Simulation summary

1. amorphous silicon-nitrogen (54 at.% Si and 46 at.% N, 2.952 g/cm3): r2SCAN+rVV10 (remark: a learned potential made the glass) average Z*(N) -2.90 e, average Z*(Si) 2.47 e
2. amorphous Ga2O3, Te on Ga's site, mean over sites: HSE06 (remark: this method failed its lab check; a learned potential made the glass) E(3+/2+) - E_VBM 2.11 eV, E_CBM - E(3+/2+) 1.64 eV, E(2+/+) - E_VBM 1.19 eV, E_CBM - E(2+/+) 2.56 eV, E(3+/+) - E_VBM 1.65 eV, E_CBM - E(3+/+) 2.10 eV
3. a-In0.76Si0.13Sn0.06W0.05Ox: r2SCAN+rVV10 (remark: a learned potential made the glass) harmonic specific heat at 100 K 0.169 J/(g K), harmonic specific heat at 150 K 0.243 J/(g K), harmonic specific heat at 200 K 0.301 J/(g K), harmonic specific heat at 250 K 0.344 J/(g K), harmonic specific heat at room temperature 0.376 J/(g K), harmonic specific heat at 400 K 0.418 J/(g K)
4. amorphous Ta58Pb31Al11 oxide: r2SCAN+rVV10 (remark: a learned potential made the glass) harmonic specific heat at 500 K 0.320 J/(g K), harmonic specific heat at 600 K 0.330 J/(g K)